Simulation summary

Formula; Case; Method; Remark; Impurity segregation energy with respect to the substitutional position in bulk Ru (negative = attractive) [eV]
Ti at the (21-31) twin boundary in hcp Ru; Ru substitutional site, 0.2 Å off the boundary plane, 1 solute/0.93 nm²; DFT (r2SCAN); this method missed its lab check; -0.42